Computed values

With r2SCAN, we obtain for F on a lattice site in carbon (C) (space group Fd3̄m) (net spin 0 μB at charge +1 and 1 μB at charge 0) (remark: such values missed their lab check) a relaxation energy in charge state +1, from the equilibrium geometry of charge state 0 of 0.12 eV, a dimensionless Huang–Rhys coupling constant S for the defect relaxing in charge state +1 from its charge 0 geometry of 1.9, an effective phonon energy ħΩ in charge state +1, along the +1/0 configuration coordinate of 61 meV, a relaxation energy in charge state 0, from the equilibrium geometry of charge state +1 of 0.14 eV, a dimensionless Huang–Rhys coupling constant S for the defect relaxing in charge state 0 from its charge +1 geometry of 1.9 and an effective phonon energy ħΩ in charge state 0, along the +1/0 configuration coordinate of 73 meV.
With rev-vdW-DF2, we obtain for N in place of one Si atom in the top plane of the Si/Ti-terminated C54-TiSi2(131) surface (axes a < b < c, N relaxes off the site) (remark: this method missed its lab check on pure metals; metastable, as a structure with a displaced host atom lies lower) an energy change on replacing one silicon atom with nitrogen drawn from gaseous NH₃ less 3/2 H₂, the removed atom going to solid silicon of 0.75 eV and a segregation energy E_seg with respect to the same type of site at a depth of 4.6 Å (negative if this site is favoured) of -1.79 eV.
Calculations on C replacing O in c-indium oxide (in its lowest form at each charge) with r2SCAN (remark: not checked against measurements) yield a lowest eigenvalue of the elastic dipole tensor in charge state +2, with the Fermi level at the VBM (positive for lattice expansion) of 10.8 eV, a second-largest principal value of the elastic dipole tensor P_ij at q = +2 with the Fermi level at the valence band edge (positive sign for expansion) of 18.3 eV and a highest principal component of the elastic dipole tensor, P_max (charge state +2, Fermi level at the valence band maximum, positive for expansion of the host) of 20.3 eV.
With PBEsol ΔSCF on r2SCAN geometries, we obtain for a Mg–C defect pair (Mg_{Si}–C_{Si}) in quartz (silica) (space group P3₂21) (charge -2, atom: C with 4 O at 1.28 to 1.46 Å, part of the defect) (remark: such values missed their lab check) a C 1s core-level binding energy shift relative to substitutional C on the Si site in charge state 0 of -2.84 eV.
Calculations on a single gas-phase pair of neutral Ge and Re atoms (lowest electronic state found, relative to the separate atoms) with scalar-relativistic CCSD(T) (remark: not checked against measurements; lacks spin-orbit coupling, which matters here) yield a pair interaction energy at an interatomic distance of 2 Å of -1.468 eV and a pair interaction energy at an interatomic distance of 2.2 Å of -2.371 eV.
With r2SCAN, we obtain for a vacancy–S defect pair (V_{O}–S_{O}) in polar orthorhombic hafnium oxide (space group Pca2₁) (in the lowest form on its migration path) (remark: a rival form or path lies close; not checked against measurements) a ΔV_rel (q = +2, E_F = E_V) of 12.8 Å³ and a ΔV_rel (q = +2, E_F = E_C) of 16.3 Å³.
Calculations on the band of the symmetric C-H stretch of CH3 bonded to Si (3 modes per cell) at the reacting site after the step Si-H* + SiMe3Cl → Si-SiMe3* + HCl on 2×1-reconstructed (100) face of silicon with one hydrogen atom chemisorbed on every dimer atom (1.2 nm² cell) with r2SCAN+rVV10 (remark: the product may have lower forms) yield a ⟨d⟩ of the stretching bonds of 1.094 Å and a Cartesian interatomic force constant along the bond of 30.0 eV/Å².
With LAK on r2SCAN geometries, we obtain for an O atom (bonded to 2 Ga and 1 Zn; 3.66 Å from the defect) at interstitial H (charge +1; as a hydroxyl; nearest metals Ga at 2.4 Å, Zn at 2.6 Å, Zn at 2.8 Å, Ga at 2.8 Å and In at 3.0 Å) in a-In–Ga–Zn–O with cation ratio In:Ga:Zn = 1:1:2 (remark: such values missed their lab check; a learned potential made the glass) an oxygen-17 quadrupolar coupling C_Q of -3.84 MHz.
With rev-vdW-DF2, we obtain for the N adatom on Co/Si-terminated CoSi(100) at an initial Si adatom coverage of 15.4 nm⁻² (1.17 nm² cell) (remark: the surface itself rearranges) a d_min(N–Si), adsorbate N to surface Si of 1.77 Å.
Calculations on the reaction Mn(CH3)* + Cl* → Mn vacancy + MnCl(CH3)(g) at a top Mn atom (originally bonded to 5 Cl) on MnCl₂(101̄4) surface (1.58 nm² cell) with HSE06-D3(BJ)//r2SCAN+rVV10 (remark: not checked against measurements) yield an energy change on desorption of the etch product of 2.36 eV.
With transition-state theory on r2SCAN+rVV10, we obtain for the reaction O-H* + Mo(NtBu)2(NMe2)2 → O-Mo(NtBu)(NHtBu)(NMe2)2* (Mo(NtBu)2(NMe2)2 = bis(tert-butylimido)bis(dimethylamido)molybdenum) on amorphous MoO₃ with 4.1 OH/nm² (model of the native oxide on Mo) (1.46 nm² cell, gas at 10 Pa) (remark: this method missed its lab check on sticking probabilities; a lower path may exist; an electron probably moves on adsorption; one patch of a glass that a learned potential made; the adsorbed molecule is an ion; with estimated vibrations) a log10 of the attempt frequency for reaction from the adsorbed state in s⁻¹ at 250 °C of 9.3 and a log k (base 10, k in s⁻¹) for the surface reaction from the adsorbed state at 250 °C of 6.4.
With LAK on r2SCAN geometries, we obtain for an In atom (bonded to 5 O; to 6 O without the defect; 2.57 Å from the defect) at an O vacancy (charge +2; the missing O was bonded to 1 In and 3 Zn; nearest metals Zn at 2.0 Å, Zn at 2.2 Å, Zn at 2.5 Å, In at 2.6 Å and Zn at 3.4 Å) in non-crystalline In-Zn oxide of metal composition In:Zn = 1:1 (remark: such values missed their lab check, which had only other elements; a learned potential made the glass) a nuclear quadrupole interaction constant C_Q(¹¹⁵In) of 187 MHz.
Calculations on an added Co atom in a-Si₃N₄ (mean over cells' lowest sites) with r2SCAN+rVV10 on r2SCAN geometries (remark: not checked against measurements; a learned potential made the glass; the guest binds to a flaw of the glass in some cells) yield a charge-state transition level (2+/+) referenced to the VBM of 0.75 eV, a charge-state transition level (+/0) referenced to the VBM of 1.53 eV and a charge-state transition level (0/-) referenced to the VBM of 2.04 eV.
Calculations on the aqueous cleavage of the Hf-O bond of Hf(OH)3-OHf(OH)3 (a cluster model of HfO2) by oxalic acid (3 further explicit waters, etchant at 1 mol/L, a path on which the metal first binds the new group) with ωB97M-V/SMD//B3LYP-D4 (remark: this method missed its lab check; no saddle was found, so a constrained structure stands in for it; includes the metal's uptake of water; the metal may hold too few waters; forms with a further bridge, which can be much lower, were left out) yield a relative Gibbs energy of TS3 (Hf-O scission, 25 °C, separated reactants = 0) of -90.2 kJ/mol.
Calculations on wurtzite GaN:Sc with 16.7% cation substitution and Sc columns running along the c axis (stress-free, Ga40Sc8N48 cell, lowest unconstrained path found for polarization reversal in 48 formula units) with r2SCAN+rVV10 yield a V_TS per cation of 24.03 Å³, a c/a ratio at the transition state of 1.613 and a calculated bandgap energy (at the transition state) of 2.4 eV.
With RPBE on rescaled r2SCAN geometries, we obtain for a freestanding [111]-oriented nanowire, 1.56 nm in diameter, of intermetallic IrAl (space group Pm3̄m) (74 atoms per repeat, as Al37Ir37) (remark: this method missed its lab check on elements' work functions) a work function of 4.85 eV.